First-principles data

Crystal, System, Method, Remark, "Shortest interfacial W–Si bond, adsorbate W to surface Si [Å]", Shortest tungsten-tungsten bond from adsorbate to surface [Å], "Shortest interfacial O–Si bond, adsorbate O to surface Si [Å]", W-O bond length of the adsorbed species [Å]
WO_ad on the Si-terminated (112) facet of tetragonal WSi2 in the presence of 16.9 preadsorbed silicon atoms per nm², A = 1.24 nm², rev-vdW-DF2, the surface itself rearranges; the layer rearranges into a lower form than its reference, 2.45, 3.02, 1.67, 2.04